Nb4CoNi5Al2 (Amm2, orthorhombic)
functional: HSE
remark: doubtful: the cell and its end members may not have kept one structure
enthalpy of mixing ΔH_mix from the P63/mmc end members Nb2Co3Al and Nb2Ni3Al: -5.567 meV/atom

Nb4Co3Ni3Al2 (Pm, monoclinic)
functional: BEEF-vdW
remark: doubtful: the cell and its end members may not have kept one structure
enthalpy of mixing ΔH_mix from the P63/mmc end members Nb2Co3Al and Nb2Ni3Al: -5.966 meV/atom